Crystal & Case & Functional & Remark & Result \\
\hline
RP Ca$_{5}$Zr$_{4}$O$_{13}$ & mechanically clamped, single domain, 0 K, stress-free Cmc2_1 with a ≤ b along the ideal RP cell & DFT-LDA & not checked against measurements & c-axis relative permittivity between −1 and +1 MV/cm 29.1; P$_{c}$(E$_{c}$ = 1 MV/cm) − P$_{c}$(0) for a field along c 2.49 μC cm⁻²; dielectric energy density at an applied field of 1 MV/cm in the c direction 1.24 J/cm³ \\
(111)-oriented BaTiO$_{3}$/CaTiO$_{3}$ perovskite superlattice & superlattice of 3 and 1 alternating cation planes, stress-free, P1, pseudocubic a ≤ b ≤ c, clamped single domain at 0 K & DFT-LDA & the same calculation in r2SCAN+rVV10 missed its lab check; the cell is polar, so this may be a frozen ferroelectric's response & out-of-plane dielectric constant between fields of ±1 MV/cm 153; ΔP(1 MV/cm) normal to the layers, stiffer sense 9.38 μC cm⁻²; energy density stored at 1 MV/cm normal to the layers, in the stiffer sense 4.12 J/cm³; induced polarization at 1 MV/cm perpendicular to the layers, softer sense 17.62 μC cm⁻²; electrostatic energy density at a field of 1 MV/cm normal to the layers (softer sense) 9.42 J/cm³ \\
a (100) superlattice of anatase TiO2 and ZrO2 & 3 and 1 cation planes in turn, stress-free, space group P21/m, the ideal anatase cell's axes, single domain at 0 K and fixed strain & DFT-LDA & the same calculation in r2SCAN+rVV10 missed its lab check & out-of-plane dielectric constant between fields of ±1 MV/cm 71.3; polarization change ΔP$_{⊥}$ under 1 MV/cm applied normal to the layers 6.23 μC cm⁻²; out-of-plane ESD at 1 MV/cm 3.02 J/cm³ \\
perovskite BaZrO3 with 1 Zr vacancy and 2 O vacancies in 8 formula units & lowest arrangement found, stress-free, space group Pm, pseudocubic axes a ≤ b ≤ c, single domain at 0 K and fixed strain & DFT (PBEsol) & not checked against measurements; the cell is polar, so this may be a frozen ferroelectric's response; its symmetry isn't settled & large-signal permittivity along a over ±1 MV/cm 64.5; field-induced polarization along a at 1 MV/cm (stiffer sense) 5.54 μC cm⁻²; stored energy density at 1 MV/cm along a (stiffer field polarity) 2.61 J/cm³; induced polarization along the a axis at 1 MV/cm for the softer field polarity 5.71 μC cm⁻²; energy-storage density W at E = 1 MV/cm (E ∥ a, softer sense) 2.68 J/cm³ \\
Cd-substituted rocksalt MgO (1 Cd_Mg per 16-f.u. cell) & stress-free, space group Im-3m, pseudocubic axes a ≤ b ≤ c, single domain at 0 K and fixed strain & r2SCAN+rVV10 with PBEsol's Born charges and ε∞ & not checked against measurements; r2SCAN+rVV10 misses the rise in permittivity seen in real (Be,Mg)O films & c-axis relative permittivity between −1 and +1 MV/cm 10.5; P$_{c}$(E$_{c}$ = 1 MV/cm) − P$_{c}$(0) for a field along c 0.84 μC cm⁻²; dielectric energy density at an applied field of 1 MV/cm in the c direction 0.42 J/cm³ \\